DFT results

| Formula | Space group | Method | Formation energy per atom [eV/atom] |
|---|---|---|---|
| Ca₂Rh | Fm3̄m | HSE06 hybrid DFT | -0.27 |
| Au₂HfS₂Se | C2/m | PET-OMAD-S (machine-learned potential) | -0.64 |